Calculated properties

## HfAl2O5 glass, one triplet O2 molecule, at one cell's bottleneck, in a ring of 3 Al, 2 Hf and 5 O atoms, centred 1.55 Å from the nearest atom of the undisturbed glass, closest contact O to Al 2.09 Å, at the transition state
r2SCAN+rVV10 results
remark: a learned potential made the glass; bonds of the glass change; the search can miss sites where the gas takes an electron or reacts; for the intact gas, which may also react with the glass; the gas is partly an ion, which semilocal DFT favours; the barrier is only a lower bound for its path; a lower path may be missing
overall charge on the molecule by Bader partitioning: -0.40 e
spin population on the molecule normalised to that of the free molecule: 0.81
molecular bond distance d_mol: 1.269 angstrom
displacement of the most displaced atom of the amorphous host: 0.79 angstrom
energy cost of deforming the glass: 1.63 eV

## glassy SiO2 of low density, one NO molecule, lowest-energy interstitial site of one cell, centre 3.03 Å from the nearest pristine host atom, shortest contact with the host N···O 2.90 Å, static configuration
r2SCAN+rVV10 results
remark: the glass is a bond-switching model; the search can miss sites where the gas takes an electron or reacts
overall charge on the molecule by Bader partitioning: -0.01 e
spin population on the molecule normalised to that of the free molecule: 0.99
molecular bond distance d_mol: 1.165 angstrom
displacement of the most displaced atom of the amorphous host: 0.06 angstrom
energy cost of deforming the glass: 0.00 eV

## GeSe2 glass, one HCl molecule, lowest-energy interstitial site of one cell, centre 3.51 Å from the nearest pristine host atom, shortest contact with the host H···Se 2.40 Å, static configuration
r2SCAN+rVV10 results
remark: a learned potential made the glass
overall charge on the molecule by Bader partitioning: -0.06 e
molecular bond distance d_mol: 1.310 angstrom
displacement of the most displaced atom of the amorphous host: 0.16 angstrom
energy cost of deforming the glass: 0.02 eV